First-principles data

1. tetragonal tristrontium aluminate in I4/mmm, tetragonal: vdW-DF computed largest eigenvalue gap in the neighborhood of the Fermi level 2.313 eV, computed electronic gap between occupied and empty levels 2.313 eV [experiment: Sr3Al2O6 (Pa-3): band gap 6.3 eV]
2. monoclinic Mn1 O4 Pd1 in P2$_1$/c, monoclinic, platinum on the palladium site (PtPd), substituted fraction x = 1/6: GW (G0W0@r2SCAN) computed largest eigenvalue gap in the neighborhood of the Fermi level 0.864 eV, computed electronic gap between occupied and empty levels 0.864 eV
3. tetragonal Ca1 F1 Se2 Y1 in P4/nmm, tetragonal, neutral selenium vacancy (VSe) (next to 1 Y), 30-atom supercell: r²SCAN computed largest eigenvalue gap in the neighborhood of the Fermi level 0.423 eV, computed electronic gap between occupied and empty levels 0.000 eV
4. monoclinic ordered Sn$_{0.2}$Si$_{0.8}$ in C2/c, monoclinic, bismuth on the silicon site (BiSi) (site 2 of 4), substituted fraction x = 1/24: HSE06 computed largest eigenvalue gap in the neighborhood of the Fermi level 0.382 eV, computed electronic gap between occupied and empty levels 0.000 eV